Computed values

r2SCAN + one-dimensional multiphonon theory with HSE06 coupling predicts that Ti_Si-C_Si in β-Si3N4 (net spin 1 μB at charge -1 and 0 μB at charge -2, in a metastable form at charge -2) (remark: it has rearranged away from the named sites; a lower electronic state was found; one vibration describes it poorly; from an extrapolated curve; other routes probably dominate; such values missed their lab check badly, and real capture can be far faster) has a hole capture cross section by direct multiphonon emission at 300 K for the defect in charge state -2 of 2.7e-22 cm².